First-principles data

HfWIr2O8 (space group Pmmm) by DFT (PBE) (remark: doubtful: it includes the strain energy of another functional's geometry) => ΔEf -1.65 eV per atom
NaSc3HgSbAs3 (space group R3m) by DFT (PBE) => ΔEf -0.47 eV per atom
AlB5N6 (space group P-62m) by PET-MAD-S 1.6 (machine-learned potential) (remark: doubtful: it includes the strain energy of another functional's geometry) => ΔEf -1.21 eV per atom
Ba2PbAs2 (space group Cmc2_1) by DFT (PBEsol) => ΔEf -0.83 eV per atom
Sr2ZrMnO6 (space group P4/mmm) by r2SCAN meta-GGA (remark: not the ground state; doubtful: it includes the strain energy of another functional's geometry) => ΔEf -3.07 eV per atom
Hf3ZrNbC3N2 (space group Imm2) by DFT (PBEsol) => ΔEf -1.34 eV per atom
GeC3Si4O16 (space group C2) by r2SCAN meta-GGA => ΔEf -2.04 eV per atom
Bi4SeS5 (space group Pm) by PBE+D3(BJ) => ΔEf -0.47 eV per atom
K12C2TeSe (space group P2/m) by r2SCAN meta-GGA (remark: doubtful: it includes the strain energy of another functional's geometry) => ΔEf 0.17 eV per atom
Mg2InSn (space group Cmmm) by DFT (PBE) => ΔEf -0.12 eV per atom
Cs2AgCuO2 (space group C2/m) by revPBE (remark: doubtful: it includes the strain energy of another functional's geometry) => ΔEf -0.91 eV per atom
BaCaSn2O6 (space group Fm-3m) by MACE-MPA-0 (machine-learned potential) => ΔEf -2.27 eV per atom
10H-PbI2 (space group P3m1) by PBE+D3 (remark: doubtful: it includes the strain energy of another functional's geometry) => ΔEf -0.98 eV per atom; vs expt.: PbI2 (P-3m1): formation enthalpy = -175.48 kJ/mol (298 K)
Cu3TaTe2Se2 (space group Cmm2) by PET-OMat-S+D3(BJ) (machine-learned potential) => ΔEf -0.29 eV per atom
Cd3ZnSeSTe2 (space group Cm) by PBE+D4 => ΔEf -0.50 eV per atom
1T-NbS2 (space group P-3m1) by PET-OMat-S (machine-learned potential) (remark: doubtful: it includes the strain energy of another functional's geometry) => ΔEf -0.97 eV per atom; vs expt.: NbS2 (phase not stated): formation enthalpy = -356 kJ/mol, or -1.23 eV/atom (298.15 K)